Calculated properties

We ran RPBE on r²SCAN geometries on dissolved Cu in TaN in P-62m (rich limits set by the pure elements or spontaneous vacancies, ignoring other compounds) (remark: the same calculation in r2SCAN missed its lab check; may not be converged with the cell's size; this route is in doubt) and found that its equilibrium activation energy of diffusion by Ta vacancies, from its most stable site (Ta-rich) is 5.73 eV and its equilibrium activation energy of diffusion by Ta vacancies, from its most stable site (N-rich) is 3.76 eV.

When Na solute in TaC (tantalum monocarbide) in Fm-3m (chemical-potential range limited by precipitation of the pure elements or by vacancies forming spontaneously, without other compounds as competing phases) is calculated with RPBE on r²SCAN geometries (remark: the same calculation in r2SCAN missed its lab check), the equilibrium activation energy of diffusion by Ta vacancies, from its most stable site (Ta-rich) is 7.80 eV and the equilibrium activation energy of diffusion by Ta vacancies, from its most stable site (C-rich) is 7.39 eV.

We ran optB86b-vdW on r²SCAN geometries on Nb solute in Ta2C (tantalum hemicarbide) in P-3m1 (chemical-potential range limited by precipitation of the pure elements or by vacancies forming spontaneously, without other compounds as competing phases) (remark: the same calculation in r2SCAN missed its lab check) and found that its equilibrium activation energy of diffusion by Ta vacancies, from its most stable site (Ta-rich) is 8.46 eV and its equilibrium activation energy of diffusion by Ta vacancies, from its most stable site (C-rich) is 7.46 eV.